Calculated properties

When a substrate-free film comprising 5 (111) cation planes of the cubic ZrO<sub>2</sub> crystal (P-43m) (at +3% biaxial strain, bare, held to its symmetry) is calculated with r²SCAN on r²SCAN+rVV10 geometries (remark: not checked against measurements; keeps its phase only while its symmetry is held), the surface energy γ (mean of both faces, relative to the equally strained crystal) is 1.38 J/m², the energy relative to the unstrained bulk monoclinic (P21/c) phase is 564.9 meV per cation and the vacuum level difference between the polar faces (positive minus negative) is 0.09 eV.
When a vacuum-separated HfO<sub>2</sub> (100) slab containing 4 cation planes and constructed from the non-centrosymmetric orthorhombic structure (space group Pca2_1) (c as the polar axis, 2 O removed from each side per 25 Å² cell, 2 F added for every O removed) is calculated with LDA on r²SCAN+rVV10 geometries (remark: not checked against measurements), the surface energy γ (mean of both faces, relative to the crystal and free HF and H2O at 0 K) is -1.15 J/m², the relative energy (references: monoclinic P21/c bulk, free HF and free H<sub>2</sub>O, 0 K) is -403.1 meV per cation, the bulk energy of the parent phase with respect to monoclinic P21/c bulk is 48.6 meV per cation, the reaction energy relative to the bare film per O replaced by 2 F, consuming HF and releasing H<sub>2</sub>O (negative if favorable) is -2.386 eV and the size of the vacuum-level shift from one face to the other is 0.00 eV.
We ran HSE06 on r²SCAN+rVV10 geometries on a free-standing (001) film of 4 cation layers cut from monoclinic (P21/c) Hf0.5Zr0.5O2 (Hf and Zr in alternate planes, bare) (remark: not checked against measurements) and found that its surface energy γ (mean of both faces) is 1.51 J/m², its energy measured from that of the bulk P21/c monoclinic structure is 629.0 meV per cation, its bulk energy of the parent phase with respect to monoclinic P21/c bulk is 0.1 meV per cation and its size of the vacuum-level shift from one face to the other is 0.04 eV.
We ran r²SCAN+rVV10 on I41/amd TiO<sub>2</sub> (anatase) as a freestanding (112) slab 6 cation layers thick (biaxially strained by -2%, no adsorbates) (remark: not checked against measurements) and found that its surface energy γ (mean of both faces, relative to the equally strained crystal) is 1.26 J/m² and its size of the vacuum-level shift from one face to the other is 0.00 eV.